First-principles data

Calculations on Cs2SeF4Cl2(101) [I4/m] (11.6 Å thick) with HISS+SOC (remark: doubtful: it includes the strain energy of another functional's geometry) yield a γ_surf of 0.08 J m⁻².

Calculations on the (10-10) surface of Cs2SrMnBr6 [P-3m1] (13.3 Å film) with HSE06 yield a γ_surf of 0.06 J m⁻².